Calculated properties

gadolinium nitride Gd5N (C2/m, no. 12) | r²SCAN+rVV10 | crystallographic density Dx: 7.90 g/cm3 | energy relative to the most stable decomposition products: 53 meV/atom | cohesive energy of the solid: 4.94 eV/atom | N(EF): 0.64 per eV per atom
LaGeSbO6 (P312, no. 149) | HSE06 | calculated smallest direct gap: 5.77 eV